We ran r²SCAN+rVV10 on CsCu2Sc3Te6 (C2/m) and found that its average Bader charge of Cs is 0.80 e, its average Bader charge of Cu is 0.14 e, its average Bader charge of Sc is 1.68 e and its average Bader charge of Te is -1.02 e.
We ran r²SCAN+rVV10 on bismuth fluoride (BiF3) (Cmcm) and found that its average Bader charge of Bi is 2.29 e and its average Bader charge of F is -0.76 e.
When NaLuZn2F8 (I422) is calculated with DFT-r2SCAN, the average Bader charge of Na is 0.91 e, the average Bader charge of Lu is 2.38 e, the average Bader charge of Zn is 1.52 e and the average Bader charge of F is -0.79 e.
We ran DFT-r2SCAN on NiRh2Zn (I-4m2) and found that its average Bader charge of Ni is 0.08 e, its average Bader charge of Rh is -0.27 e and its average Bader charge of Zn is 0.45 e.
We ran DFT-r2SCAN on Y8P3S4 (C2/m) and found that its average Bader charge of Y is 1.62 e, its average Bader charge of P is -2.10 e and its average Bader charge of S is -1.67 e.
When Cs4MnAs2Cl12 (R-3m) is calculated with r²SCAN+U+rVV10, the average Bader charge of Cs is 0.88 e, the average Bader charge of Mn is 1.46 e, the average Bader charge of As is 1.38 e and the average Bader charge of Cl is -0.64 e.
We ran DFT-r2SCAN on La2Rh3Ir3B4 (P2/m) and found that its average Bader charge of La is 1.54 e, its average Bader charge of Rh is -0.35 e, its average Bader charge of Ir is -0.59 e and its average Bader charge of B is -0.06 e.
We ran DFT-r2SCAN on Fe3CoNi2 (Cmmm) and found that its average Bader charge of Fe is 0.33 e, its average Bader charge of Co is -0.24 e and its average Bader charge of Ni is -0.37 e.
When YCo2Cu (R3m) is calculated with DFT-r2SCAN, the average Bader charge of Y is 1.71 e, the average Bader charge of Co is -0.53 e and the average Bader charge of Cu is -0.65 e.
When Y3Mg3ZnGa2 (P-62m) is calculated with DFT-r2SCAN, the average Bader charge of Y is 1.51 e, the average Bader charge of Mg is 1.32 e, the average Bader charge of Zn is -3.09 e and the average Bader charge of Ga is -2.70 e.
We ran DFT-r2SCAN on CsEuO2 (P63/mmc) and found that its average Bader charge of Cs is 0.78 e, its average Bader charge of Eu is 1.99 e and its average Bader charge of O is -1.39 e.
We ran r²SCAN+U on CrPaOsO6 (P-31c) and found that its average Bader charge of Cr is 1.83 e, its average Bader charge of Pa is 2.93 e, its average Bader charge of Os is 2.11 e and its average Bader charge of O is -1.14 e.
When RbMnScSe3 (Cmcm) is calculated with r²SCAN+rVV10, the average Bader charge of Rb is 0.82 e, the average Bader charge of Mn is 1.02 e, the average Bader charge of Sc is 1.80 e and the average Bader charge of Se is -1.21 e.
When CePtSn (P-62m) is calculated with DFT-r2SCAN, the average Bader charge of Ce is 1.49 e, the average Bader charge of Pt is -1.54 e and the average Bader charge of Sn is 0.04 e.
When CoPO4 (Pna21) is calculated with r²SCAN+U, the average Bader charge of Co is 1.79 e, the average Bader charge of P is 3.89 e and the average Bader charge of O is -1.42 e.
We ran r²SCAN+rVV10 on Rb3NpSn2Te6 (C2/m) and found that its average Bader charge of Rb is 0.77 e, its average Bader charge of Np is 1.69 e, its average Bader charge of Sn is 0.80 e and its average Bader charge of Te is -0.93 e.